Computed values

Crystal	Symmetry	Case	Functional	Result
Ni4N	P-43m	+2% biaxial strain in the (001) plane, other dimensions held	GGA-PBEsol	density of states within about 0.2 eV of the Fermi level 0.920 states/eV per atom; energy relative to the unstrained cell 9.817 meV/atom; mean in-plane stress, positive in tension 7.303 GPa
RhIrAl2	P4/mmm	-	MACE-MPA-0 (machine-learned potential)	bulk modulus 230 GPa